DFT results

The reaction GaMe3 → C3H8Ga* + H* (by C-H scission, on the surface's metal atoms; GaMe3 = trimethylgallium) at a full inhibitor layer of aniline (bound by aniline → C6H6N* + ½ H2; 4.5 per nm²) on bare (100) face of TiN (1.78 nm² cell, gas at 10 Pa) was studied in transition-state theory on rev-vdW-DF2//r²SCAN+rVV10 (remark: not checked against measurements; from a constrained structure, not a true saddle; with estimated vibrations), where its Arrhenius activation energy of the reaction from the adsorbed state (250 °C) equals 1.90 eV, its log10 of the rate constant of the reaction from the adsorbed state in s⁻¹ (250 °C) equals -8.4 and its log10 of the reaction probability per collision (250 °C) equals -22.0. The reaction C4H9S* + H2 → BuSH + H* at a full inhibitor layer of butanethiol (bound by BuSH → C4H9S* + ½ H2; 6.1 per nm²) on clean tungsten (110) surface (1.48 nm² cell) was studied in rev-vdW-DF2//r²SCAN+rVV10 (remark: r2SCAN+rVV10 missed its lab check on layers' densities and losses; a higher saddle may lie on the way; a lower path may exist), where its transition-state energy (relative to the separated reactants) equals 0.84 eV and its largest barrier from a minimum on the path itself equals 1.72 eV. Within transition-state theory on ωB97M-V//r²SCAN+rVV10, the reaction Hf(NEtMe)4 → HfC12H32N4(H)* (in which the surface's O-H bond parts, with what it took from the surface in brackets; Hf(NEtMe)4 = tetrakis(ethylmethylamido)hafnium) at a full inhibitor layer of butylphosphonic acid (bound by BuPO3H2 + OH* → PC4H10O3* + H2O; 3.3 per nm²) on amorphous HfO2 with 6.7 OH per nm² (1.19 nm² cell, gas at 10 Pa) (remark: not checked against measurements; an unconfirmed saddle; one patch of a glass that a learned potential made; the product can fall back, so it assumes a further step that takes 1 s; with estimated vibrations) is found to have a log10 of the net rate per site in s⁻¹, ignoring competing reactions (150 °C) of -18.4, a log10 of the net rate per site in s⁻¹, ignoring competing reactions (250 °C) of -18.4 and a log10 of the net rate per site in s⁻¹, ignoring competing reactions (350 °C) of -18.4. Within transition-state theory on rev-vdW-DF2//r²SCAN+rVV10, the reaction [C6H6N]* + Hf(NMe2)4 → NMe2* + [C6H6N]Hf(NMe2)3 (Hf(NMe2)4 = tetrakis(dimethylamido)hafnium) at a full inhibitor layer of aniline (bound by aniline → C6H6N* + ½ H2; 3.9 per nm²) on bare Cu(100) (1.01 nm² cell, gas at 10 Pa) (remark: not checked against measurements; a surface atom is drawn up, over an unknown barrier; an inhibitor lifts off the surface, over an unknown barrier; an unconfirmed saddle; the separated products may be too high; with estimated vibrations) is found to have a log10 of the net rate per site in s⁻¹, ignoring competing reactions (150 °C) of -25.4, a log10 of the net rate per site in s⁻¹, ignoring competing reactions (250 °C) of -20.1 and a log10 of the net rate per site in s⁻¹, ignoring competing reactions (350 °C) of -16.8. The reaction O-H* + Cu(dmap)2 → O-Cu(dmap)* + Hdmap (Cu(dmap)2 = bis(1-dimethylamino-2-propoxo)copper) at a full inhibitor layer of (dimethylamino)trimethylsilane (bound by SiMe3(NMe2) + H* → SiC3H9* + C2H7N; 2.8 per nm²), less one molecule per cell, on a-SiO<sub>2</sub> with an OH site density of 4.1 sites/nm² (1.45 nm² cell, gas at 10 Pa) was studied in transition-state theory on optB88-vdW//r²SCAN+rVV10 (remark: not checked against measurements; an unconfirmed saddle; one patch of a glass that a learned potential made; the slab has a lower form; with estimated vibrations), where its Arrhenius activation energy of the reaction from the adsorbed state (250 °C) equals 0.94 eV, its log10 of the rate constant of the reaction from the adsorbed state in s⁻¹ (250 °C) equals 2.8 and its log10 of the reaction probability per collision (250 °C) equals -3.6. The reaction HfCl4 → HfCl3* + Cl* at a full inhibitor layer of p-toluidine (bound by toluidine → C7H8N* + ½ H2; 1.9 per nm²), less one molecule per cell, on clean ruthenium (0001) surface (1.57 nm² cell, gas at 10 Pa) was studied in transition-state theory on optB88-vdW//r²SCAN+rVV10 (remark: not checked against measurements; the product can fall back, so it assumes a further step that takes 1 s; with estimated vibrations), where its log10 of the net rate per site in s⁻¹, ignoring competing reactions (150 °C) equals 3.8, its log10 of the net rate per site in s⁻¹, ignoring competing reactions (250 °C) equals 3.3 and its log10 of the net rate per site in s⁻¹, ignoring competing reactions (350 °C) equals 2.9. Within ωB97M-V//r²SCAN+rVV10, the reaction O-H* + MoO2Cl2 → O-MoO2Cl* + HCl at a full inhibitor layer of octylphosphonic acid (bound by OctPO3H2 → OctPO3H2*; 4.5 per nm²) on amorphous Al2O3 with 7.2 OH per nm² (1.11 nm² cell) (remark: not checked against measurements; an unconfirmed saddle; one patch of a glass that a learned potential made; the reference layer relaxed to a lower form; the slab has a lower form) is found to have a transition-state energy (relative to the separated reactants) of 1.52 eV and an activation barrier (from the adsorbed state) of 1.98 eV. Within transition-state theory on rev-vdW-DF2//r²SCAN+rVV10, the reaction N-H* + HfCp(NMe2)3 → N-Hf(C5H5)(NMe2)2* + HNMe2 (HfCp(NMe2)3 = (cyclopentadienyl)tris(dimethylamido)hafnium) on β-Si3N4(0001) with 6.0 Cl and 6.0 NH per nm² (1.50 nm² cell, gas at 10 Pa) (remark: this method missed its lab check on sticking probabilities; a higher saddle may lie on the way; an unconfirmed saddle; an upper limit; the final products' energy is unknown; the product isn't quite the equation's; with estimated vibrations) is found to have a log10 of the net rate per site in s⁻¹, ignoring competing reactions (150 °C) of -40.9, a log10 of the net rate per site in s⁻¹, ignoring competing reactions (250 °C) of -34.3, a log10 of the net rate per site in s⁻¹, ignoring competing reactions (350 °C) of -29.8 and a log10 of the net rate per site in s⁻¹, ignoring competing reactions (450 °C) of -26.5. The reaction AlCl3 → AlCl* + Cl* + Cl* at a full inhibitor layer of butanethiol (bound by BuSH → C4H9S* + ½ H2; 5.9 per nm²) on bare Mo(110) (1.54 nm² cell, gas at 10 Pa) was studied in transition-state theory on optB88-vdW//r²SCAN+rVV10 (remark: not checked against measurements; from a constrained structure, not a true saddle; the inhibitors move aside, over an unknown barrier; the top may be a constrained point on the way into the layer; with estimated vibrations), where its Arrhenius activation energy of the reaction from the adsorbed state (250 °C) equals 2.45 eV, its log10 of the rate constant of the reaction from the adsorbed state in s⁻¹ (250 °C) equals -10.9, its log10 of the reverse rate constant in s⁻¹ (250 °C) equals 0.0 and its log10 of the forward rate per site in s⁻¹, ignoring the reverse reaction (250 °C) equals -18.5. Within HSE06-D3(BJ)//r²SCAN+rVV10, the reaction Ru(tmm)(CO)3 → Ru(tmm)(CO)2* + CO (Ru(tmm)(CO)3 = tricarbonyl(trimethylenemethane)ruthenium) at a full inhibitor layer of (dimethylamino)trimethylsilane (bound by SiMe3(NMe2) + H* → SiC3H9* + C2H7N; 2.8 per nm²), less one molecule per cell, on (0001) facet of wurtzite-type ZnO bearing 5.6 bridging hydroxyl (OH) groups per square nanometer (1.44 nm² cell) (remark: not checked against measurements; from a constrained structure, not a true saddle; the polar slab has an unscreened field) is found to have a transition-state energy (relative to the separated reactants) of 1.00 eV, an activation barrier (from the adsorbed state) of 1.86 eV and a shift of the transition-state energy by the inhibitor (inhibited less uninhibited surface, each at its best site) of 0.30 eV.